Calculated properties

We ran r²SCAN+rVV10 on the reaction Ge-Se + NH3 → Ge-NH2 + H-Se of one molecule with one Ge-Se bond in amorphous GeSe (at one 2.43 Å bond picked for a low transition state, with the attacked Ge bonded to 2 Se and 2 Ge, and the leaving Se to 2 Ge at an angle of 94° to the bond) (remark: a learned potential made the glass) and found that its zero-point contribution to the precursor-state energy (referenced to the gas-phase molecule and pristine glass) is 0.09 eV.